First-principles data

crystal, system, method, reactant Ag-C distance to the leaving group [angstrom], reactant Ag-N distance to the leaving group [angstrom], summed Wiberg-Mayer bond order to the departing ligand, QTAIM charge of the leaving ligand in the reactant [e], electronic dissociation energy to unrelaxed fragments [kJ mol⁻¹]
the gas-phase reaction Ag(dmp) → Ag + dmp, dmp: 3-dimethylaminopropyl, PBE0-D3(BJ), 2.126, 2.732, 0.91, -0.22, 202